Formula; Symmetry; Theory; Shear modulus [GPa]; Young's modulus [GPa]; expt.
CoGa7Sb8; F-43m; r²SCAN+rVV10; 28; 71; -
K3Gd3O5NH; Cm; r2SCAN; 47; 119; -
monoclinic MgZn5O6; No. 8; r2SCAN; 42; 116; -
orthorhombic Mg3TeSe2; No. 63; r²SCAN+rVV10; 36; 90; -
tetragonal HgCdF4; No. 123; r²SCAN+rVV10; 28; 77; -
triclinic Al2O2(TeO3); No. 2; r2SCAN; 45; 113; -
tetragonal Rh4Pd2Be5; No. 139; r2SCAN; 108; 278; -
zinc-blende AlAs; F-43m; r2SCAN; 45; 113; shear modulus 42.4 GPa, Young's modulus 116 GPa
monoclinic Zr8O3N2; No. 12; r2SCAN; 103; 260; -
orthorhombic SrNi4B; No. 62; r2SCAN; 54; 142; -
orthorhombic Y2AlO4Cl; No. 57; r²SCAN+rVV10; 66; 168; -
δ-AuSn; P63/mmc; r2SCAN; 23; 64; Young's modulus 87 GPa (δ, bulk specimen, nanoindentation)